Nb7Mo [I4/mmm], (100) surface, 11.5 Å film by DFT-HSE06 → mean density of states in a window of roughly ±0.2 eV centred on E_F 0.913 states/eV per atom
ordered YTe0.5S0.5(11-20) slab [R3m, #160], film 5.9 angstroms in thickness by DFT-r2SCAN → mean density of states in a window of roughly ±0.2 eV centred on E_F 0.566 states/eV per atom
Fe3Co2Pt4Ni(110) slab [Pmm2, #25], film 8.6 angstroms in thickness by HSE12s → mean density of states in a window of roughly ±0.2 eV centred on E_F 0.298 states/eV per atom, electron spin polarization in an energy window around E_F -24.75 %, maximum spin magnetic moment on a single atom 3.636 μ_B
Sc2BiSe(11-20) slab [R3m, #160], film 7.8 angstroms in thickness by DFT-PBEsol → mean density of states in a window of roughly ±0.2 eV centred on E_F 0.542 states/eV per atom
Hf5N4 [I4/m], (100) surface, 3.5 Å film by DFT-PBEsol → mean density of states in a window of roughly ±0.2 eV centred on E_F 0.686 states/eV per atom
RuNi4Al5(100) slab [C2/m, #12], film 11.8 angstroms in thickness by r²SCAN+rVV10 → mean density of states in a window of roughly ±0.2 eV centred on E_F 0.410 states/eV per atom
AgCuSb(001) slab [P4/nmm, #129], film 12.6 angstroms in thickness by r²SCAN+SOC (remark: doubtful) → mean density of states in a window of roughly ±0.2 eV centred on E_F 0.446 states/eV per atom
HfZr2 [Cmcm, #63] by DFT-PBEsol → mean density of states in a window of roughly ±0.2 eV centred on E_F 1.004 states/eV per atom
SrNi4P2, (001) film, about 9 Å thick (on the ordered crystal's own axes) by DFT (LDA) → mean density of states in a window of roughly ±0.2 eV centred on E_F 0.896 states/eV per atom
SrNiGe3 [I4mm], (100) surface, 4.3 Å film by rev-vdW-DF2 → mean density of states in a window of roughly ±0.2 eV centred on E_F 0.724 states/eV per atom
Ni3In(0001) slab [P63/mmc, #194], film 4.2 angstroms in thickness by r²SCAN+SOC → mean density of states in a window of roughly ±0.2 eV centred on E_F 0.834 states/eV per atom, maximum spin magnetic moment on a single atom 0.531 μ_B, largest magnitude of the atomic orbital moment μ_L 0.030 μ_B
Y2ZrAs3(100) slab [I4/mmm, #139], film 8.0 angstroms in thickness by DFT-PBEsol → mean density of states in a window of roughly ±0.2 eV centred on E_F 0.392 states/eV per atom
Hf2TaNbO8(010) slab [Cmm2, #35], film 10.2 angstroms in thickness by DFT-HSE06 (remark: doubtful: a label or description may not fit the structure that was computed) → mean density of states in a window of roughly ±0.2 eV centred on E_F 0.242 states/eV per atom
CaIn2Ga2 [I4/mmm], (100) surface, 6.8 Å film by mTASK → mean density of states in a window of roughly ±0.2 eV centred on E_F 0.418 states/eV per atom
CuS2(10-10) slab [R-3m, #166], film 8.4 angstroms in thickness by DFT-r2SCAN (remark: doubtful: the cells may differ in a second way, such as a distortion that only some of them made, so their differences needn't come from the stated change) → mean density of states in a window of roughly ±0.2 eV centred on E_F 0.344 states/eV per atom
CaRuCoSi2 [I-4m2, #119] by BLYP → mean density of states in a window of roughly ±0.2 eV centred on E_F 0.541 states/eV per atom